Task: estimate the DFT-HSE06 result for Bi on Y's site in cubic Y2O3 (space group Ia-3) (charge +1, spin 1/2, on the Y site with 6 O at a mean 2.28 Å, about S6 symmetry, nucleus: Bi with 6 O at 2.25 to 2.26 Å, part of the defect and with the most spin) (remark: this charge is never the stable one; the isotropic part lacks core polarization).
Answer: ²⁰⁹Bi hyperfine tensor eigenvalue smallest in magnitude 26644 MHz, second-largest-magnitude principal hyperfine constant of ²⁰⁹Bi 26644 MHz and principal hyperfine constant A of ²⁰⁹Bi with the greatest absolute value 26652 MHz